Computed values

We ran r²SCAN-L on Pd1 Pt1 S4 [#29] and found that its calculated E_gap is 0.0 eV.
We ran LAK on Al2 Hf1 Mg1 O6 [#146] (remark: doubtful: it includes the strain energy of another functional's geometry) and found that its formation energy from the elements is -3.4 eV per atom.
We ran LDA on K2NiF4-type Sr2FeO4 (spin-parallel state) and found that its calculated E_gap is 0.0 eV.
When As1 Au2 Se1 [#166] is calculated with GGA-PBEsol, the formation energy from the elements is 0.1 eV per atom.
We ran LDA on Co2B [I4/mcm] (+2.4% biaxial strain in the (001) plane) and found that its strain-induced change in total energy is 15.32 meV/atom and its mean biaxial stress (tension positive) is 11.44 GPa.
When C2H6N4Se2 [#14] (+1.5% (001) biaxial strain) is calculated with LDA, the orientationally averaged effective hole mass (harmonic average) is 1.354 m_e.
We ran r²SCAN on Pd2Pt6In [Imm2] (+2.25% biaxial strain in the (100) plane, other dimensions held) and found that its DOS within ~0.2 eV of E_F is 1.025 states/eV per atom, its strain-induced change in total energy is 21.93 meV/atom and its mean biaxial stress (tension positive) is 9.326 GPa.
When Ba2 Mn2 O5 [#123] is calculated with r²SCAN-L (remark: not the ground state), the V/N is 14 Å3/atom.